According to HSE06-D3(BJ)//r2SCAN+rVV10, the reaction Cl* + H* → HCl(g) (recombinative desorption) at two top atoms that surface each other across a trough (Ga-Cl and N-H) on otherwise clean GaN(10-10) (1.32 nm² cell) (remark: r2SCAN+rVV10 missed its lab check on barriers; no saddle was found) has an activation energy barrier (Ea) of 2.95 eV.
At the RPBE//r2SCAN+rVV10 level, the reaction O-Si(nPr)Cl2* + H2O → O-Si(nPr)Cl(OH)* + HCl (co-reactant's ligand exchange; following O-H* + Si(nPr)Cl3 → O-Si(nPr)Cl2* + HCl; the grafted Si is bonded to one O of the surface) on low-cristobalite SiO2(101) with 4.9 single silanol groups per square nanometre (1.63 nm² surface cell) (remark: r2SCAN+rVV10 missed its lab check on barriers) shows an Ea from the adsorbed state of 0.70 eV, an ETS relative to separated reactants of 0.50 eV, an Eb,rev referenced to the adsorbed products of 0.95 eV and an effective energy barrier including the desorption step (largest climb from any state to any later state) of 0.70 eV.
At the HSE06-D3(BJ)//r2SCAN+rVV10 level, the reaction B(C2H5)2* → BC2H5* + H* + C2H4(g) (β-hydride elimination; the group's β H atom goes to a surface Si atom that is two bonds from its site) at the two atoms of one dimer (Si-B(C2H5)2 and Si-H) on otherwise uncovered silicon (001) surface with 2×1 periodicity (2.36 nm² surface cell) (remark: not checked against measurements; its electronic state is in doubt; the path was followed in a higher electronic state; the saddle covers only part of the step) shows an activation energy barrier (Ea) of 1.76 eV, an Eb,rev referenced to the adsorbed products of 0.90 eV and an effective energy barrier including the desorption step (largest climb from any state to any later state) of 2.58 eV.
According to rev-vdW-DF2//r2SCAN+rVV10, the reaction H* + H* → H2(g) (recombinative desorption) at the two atoms of one dimer (Si-H and Si-H) on H:Si0.25Ge0.75(001)-2×1 (2.51 nm² surface cell) (remark: r2SCAN+rVV10 missed its lab check on barriers; one random arrangement of the alloy) has an activation energy barrier (Ea) of 2.43 eV and an Eb,rev referenced to the adsorbed products of 0.64 eV.
According to rev-vdW-DF2//r2SCAN+rVV10, the reaction Mo(CO)6 → Mo(CO)5* + CO on (0001)-oriented 4H-SiC whose topmost Si atoms each carry one chemisorbed H (0.98 nm² supercell) (remark: r2SCAN+rVV10 missed its lab check on barriers; on the hexagonally stacked one of this polytype's two terraces; the saddle may be that of another motion) has an activation barrier relative to the adsorbed state of 1.58 eV and an ETS relative to the separated reactants of 1.32 eV.
At the r2SCAN+rVV10 level, the reaction PhCOOH → C7H5O2* + H* (by C-H scission; PhCOOH = benzoic acid) on bare Cu(111) (0.88 nm² cell) (remark: this method missed its lab check on barriers) shows an activation barrier relative to the adsorbed state of 1.62 eV and an ETS relative to the separated reactants of 0.62 eV.
According to r2SCAN+rVV10, the reaction pyrrole → C4H4N* + H* (by C-H scission, with the H going to the surface's N) on bare TiN(100) (1.16 nm² cell) (remark: this method missed its lab check on barriers; its electronic state is in doubt) has an activation barrier relative to the adsorbed state of 1.29 eV and an ETS relative to the separated reactants of 0.49 eV.
At the r2SCAN+rVV10 level, the etch step *AlCl + *O + HF(g) + HF(g) → *AlCl-F + *O-H + HF(g) (HF splitting its H-F bond over AlCl and O, with a second HF as the proton's relay) on chlorinated α-Al2O3(0001), with 5.1 terminal Cl and 5.1 bridging OH per nm² (1.37 nm² cell) (remark: not checked against measurements; a higher saddle may lie on the way; the saddle covers only a later part of the step) shows a forward barrier from the starting geometry of the path of 0.16 eV, a TS energy relative to isolated reactants of -0.86 eV and an overall Ea (max. rise from any state to a later one, incl. desorption) of 0.57 eV.
According to ωB97M-V//r2SCAN+rVV10, the ligand transfer F* + GeCl4 → Cl* + GeFCl3, which hands Cl to a top Hf atom (originally bonded to 6 F) on HfF4(100) surface (1.52 nm² surface cell) (remark: r2SCAN+rVV10 missed its lab check on barriers) has an Ea from the adsorbed state of 0.73 eV, a transition state energy with respect to the separated reactants of 0.07 eV, a reverse barrier height referenced to the adsorbed products of 0.50 eV and an overall activation barrier including product desorption (maximum energy increase from any state to a subsequent one) of 0.98 eV.
At the HSE06-D3(BJ)//r2SCAN+rVV10 level, the reaction HfI4 → HfI3* + I* on hydroxylated monoclinic ZrO2(-111), with 4.5 bridging OH per nm² (1.33 nm² cell) (remark: r2SCAN+rVV10 missed its lab check on barriers; includes a rearrangement of the surface) shows an activation barrier relative to the adsorbed state of 0.47 eV.
At the rev-vdW-DF2//r2SCAN+rVV10 level, the reaction SiH4(g) → SiH3* + H* (dissociative adsorption; SiH3 goes to the As atom and H to the Al atom) at two bonded surface atoms (bare Al and bare As) on clean AlAs(110) (1.36 nm² cell) (remark: r2SCAN+rVV10 missed its lab check on barriers) shows an activation energy Ea measured from the adsorbed state of 0.79 eV, a TS energy relative to isolated reactants of 0.39 eV, a ΔE‡_rev of 1.07 eV and an effective barrier (largest climb from any state to a later one along the reaction path) of 0.79 eV.
According to ωB97M-V//r2SCAN+rVV10, the etch step *Sr + *OH + HF(g) + NH3(g) → *Sr-F + H2O(g) + NH3(g) (HF turning OH into H2O, with NH3 as the proton's relay, with its F going to Sr) on hydroxylated tetragonal SrTiO3(001), SrO-ended, with 3.3 OH that bridge two Sr and 3.3 lattice OH per nm² (1.21 nm² surface cell) (remark: not checked against measurements; a barrierless path may exist; a higher saddle may lie on the way; the saddle covers only a later part of the step; the saddle may be that of another motion; the surface is metastable, as it has a lower form) has a barrier height measured from the initial state of the reaction path of 0.02 eV, a transition state energy with respect to the separated reactants of -1.43 eV and an overall activation barrier including product desorption (maximum energy increase from any state to a subsequent one) of 1.27 eV.
At the r2SCAN+rVV10 level, the ligand transfer F* + Hhfac → hfac* + HF, which hands hfac to a top Hf atom (originally bonded to 5 F and 1 O) on amorphous HfO2 with 6.7 F per nm² (1.19 nm² cell) (remark: this method missed its lab check on barriers; a higher saddle may lie on the way; a lower path may exist; one patch of a glass that a learned potential made; the barrier may be largely the molecule's release from another site; the surface is metastable, as it has a lower form) shows an Ea from the adsorbed state of 1.05 eV, a transition state energy with respect to the separated reactants of -0.36 eV, a reverse barrier height referenced to the adsorbed products of 0.08 eV and an overall activation barrier including product desorption (maximum energy increase from any state to a subsequent one) of 1.05 eV.
At the RPBE//r2SCAN+rVV10 level, the reaction C4H10O3P* → C4H9* + HO3P* at a full inhibitor layer of butylphosphonic acid (bound by BuPO3H2 → PC4H10O3* + ½ H2; 5.9 per nm²) on bare Mo(110) surface (1.54 nm² supercell) (remark: r2SCAN+rVV10 missed its lab check on layers' densities and losses; a lower path may exist; a structure isn't fully relaxed; other bonds change too) shows a kinetic barrier of 5.75 eV.
At the rev-vdW-DF2//r2SCAN+rVV10 level, the etch step *RuO2Cl + *Cl → RuO2Cl2(g) (the Ru is an adatom, and takes Cl from the terrace) on Ru(0001) with 6.0 Cl per nm² on its terrace (1.01 nm² cell) (remark: not checked against measurements; its electronic state is in doubt; the saddle may be that of another motion) shows a forward activation energy of 0.10 eV, a reverse barrier height referenced to the adsorbed products of 0.23 eV and an overall activation barrier including product desorption (maximum energy increase from any state to a subsequent one) of 4.33 eV.
According to optB88-vdW//r2SCAN+rVV10, the reaction Mo(CO)6 → Mo(CO)5* + CO on OH-terminated a-WO3 (4.1 OH/nm²) as a model for tungsten native oxide (1.46 nm² supercell) (remark: r2SCAN+rVV10 missed its lab check on barriers; an approximate top, which may be no true saddle; one patch of a glass that a learned potential made) has an activation barrier relative to the adsorbed state of 1.18 eV and an ETS relative to the separated reactants of 0.46 eV.
At the rev-vdW-DF2//r2SCAN+rVV10 level, the reaction Ru(EtCp)(dmpd) → Ru(EtCp)* + dmpd* (Ru(EtCp)(dmpd) = (2,4-dimethylpentadienyl)(ethylcyclopentadienyl)ruthenium) on amorphous Ta2O5 with 4.7×10¹⁴ OH/cm² (1.27 nm² supercell) (remark: r2SCAN+rVV10 missed its lab check on barriers; a lower path may exist; one patch of a glass that a learned potential made; the slab has a lower form) shows an activation barrier relative to the adsorbed state of 2.93 eV and an ETS relative to the separated reactants of 1.70 eV.
According to rev-vdW-DF2//r2SCAN+rVV10, the reaction MoOF4 → MoOF3* + F* on bare W(110) surface (1.13 nm² supercell) (remark: r2SCAN+rVV10 missed its lab check on barriers; a lower path may exist; other bonds change too; the adsorbed molecule has a nearly broken bond) has an activation barrier relative to the adsorbed state of 0.06 eV.
At the r2SCAN+rVV10 level, the reaction Cl* + H* → HCl(g) (recombinative desorption) at the two atoms of one dimer (Si-Cl and Si-H) on otherwise clean Ge(001)-(2×1) with all first-layer atoms being Si (2.56 nm² surface cell) (remark: this method missed its lab check on barriers; no saddle was found) shows an activation energy barrier (Ea) of 2.95 eV.
According to rev-vdW-DF2//r2SCAN+rVV10, the etch step (*N)2(*NH)SiF + CHF3(g) → (*N)2SiF2···*NH(CHF2) (CHF3 adding across the Si-N back bond (to *NH)) on F/NH-terminated β-Si3N4(0001) (6.0 F/nm², 6.0 NH/nm²) (1.50 nm² surface cell) (remark: r2SCAN+rVV10 missed its lab check on barriers) has an Ea (from the adsorbed state) of 3.56 eV, a TS energy relative to isolated reactants of 3.33 eV, a ΔE‡_rev of 0.41 eV and an effective barrier (largest energy rise from an earlier to a later state along the pathway) of 3.56 eV.
According to rev-vdW-DF2 on r2SCAN+rVV10 geometries, the reaction Y-O + H2O → Y-OH + H-O of one molecule with one Y-O bond in non-crystalline Y2Si2O7 (one typical site with d(Y–O) = 2.37 Å, CN(attacked Y) = 7 O, CN(leaving O) = 1 Si + 2 Y, angles at O = 87° and 129° to this bond) (remark: barely checked against measurements; a learned potential made the glass; other bonds change too; probably about 0.2 eV too low, to judge by coupled cluster on molecules; the search is unsure in glasses with a metal; next to no barrier is left with zero-point energy; the attacked bond doesn't fully break) has a barrier height from the molecule's lowest-energy configuration adjacent to the bond of 0.05 eV.
According to HSE06-D3(BJ)//r2SCAN+rVV10, the reaction NH3(g) → NH2* + H* (dissociative adsorption) at the two atoms of one dimer (bare Ge and bare Ge) on clean Ge(001)-(2×1) (2.56 nm² surface cell) (remark: r2SCAN+rVV10 missed its lab check on barriers) has an Ea from the adsorbed state of 1.44 eV, an ETS relative to separated reactants of 0.28 eV and a backward reaction barrier of 1.19 eV.
According to HSE06-D3(BJ)//r2SCAN+rVV10, the reaction P (second layer) + Ge (top layer) → P (top layer) + Ge (second layer) (direct exchange between the top two layers; the two bonded atoms swap places directly, with no adatom or vacancy to help) on clean Ge(001)-2×1 (2.56 nm² cell) (remark: not checked against measurements; its electronic state is in doubt) has a barrier height with respect to an intermediate of 1.75 eV, a backward reaction barrier of 1.85 eV and an overall reaction barrier, maximum energy rise from any state to a subsequent state of 1.75 eV.